| formula | case | theory | remark | result |
|---|---|---|---|---|
| Al(Me-amd)(CH3) adsorbed on Al-terminated Ni2Al3(10-11) | Me-amd: N,N'-dimethylacetamidinate | rev-vdW-DF2 | - | minimum Al-Al bond length between adsorbate and surface 2.56 Å; shortest interfacial N–Al bond, adsorbate N to surface Al 1.99 Å; shortest interfacial C–Al bond, adsorbate C to surface Al 2.05 Å; longest Al–C bond in the adsorbed species 2.51 Å; internal Al-N bond length of the adsorbate 1.97 Å; longest C–N bond in the adsorbed species 1.55 Å |
| AlHI adsorbed on the ZrAl3(110) surface, D0₂₃ structure, Al-terminated | - | rev-vdW-DF2 | - | minimum Al-Al bond length between adsorbate and surface 2.66 Å; shortest interfacial Al–Zr bond, adsorbate Al to surface Zr 2.74 Å; shortest interfacial H–Al bond, adsorbate H to surface Al 1.79 Å; internal Al-H bond length of the adsorbate 1.77 Å; internal Al-I bond length of the adsorbate 2.53 Å |
| Al(CH3)2* on Al-terminated Al3Ti(110) precovered by CH3* at 8.6 nm⁻² | simulation cell of 1.4 nm² in the surface plane | rev-vdW-DF2 | the layer rearranges into a lower form than its reference; an adsorbed state may be short-lived; the layer is metastable | minimum Al-Al bond length between adsorbate and surface 2.92 Å; shortest interfacial Al–Ti bond, adsorbate Al to surface Ti 2.95 Å; longest Al–C bond in the adsorbed species 2.01 Å; longest C–H bond in the adsorbed species 1.10 Å |
| Al(C2H5)2Cp adsorbed on Al-terminated NiAl(100) | - | rev-vdW-DF2 | an adsorbate's ring lies on the surface, and has nearly left its metal | minimum Al-Al bond length between adsorbate and surface 2.66 Å; shortest interfacial C–Al bond, adsorbate C to surface Al 2.03 Å; longest Al–C bond in the adsorbed species 2.39 Å; longest C–C bond in the adsorbed species 1.56 Å |
| AlI3 adsorbed on Al-terminated γ-TiAl(110) precovered with 8.8 CH3 per nm² | simulation cell of 1.37 nm² in the surface plane | rev-vdW-DF2 | the surface itself rearranges; an adsorbed state may be short-lived; it may split as it lands; the layer has a lower arrangement that the search missed; the search may have missed a lower arrangement of the layer; may include a further rebuilding of the surface; the layer is metastable | minimum Al-Al bond length between adsorbate and surface 2.66 Å; shortest interfacial I–Al bond, adsorbate I to surface Al 2.85 Å; longest Al–I bond in the adsorbed species 2.69 Å |